We ran PET-OMAD-S (machine-learned potential) on orthorhombic Ga5Sb2AsTe3 (Pmm2) and found that its isotropic shear modulus μ (Hill approximation) is 22.34 GPa, its isotropic Young's modulus in the Voigt–Reuss–Hill (VRH) scheme is 55.64 GPa, its Poisson's ratio from the Hill-averaged bulk and shear moduli is 0.245, its polycrystalline P-wave velocity is 3.449 km s⁻¹, its transverse elastic wave velocity in the polycrystal is 2.005 km s⁻¹ and its θD from the mean sound velocity is 216.8 K. We ran GGA-PBEsol on tetragonal PbSn2Mg2Te5 (I4mm) and found that its E_form is -0.49 eV per atom.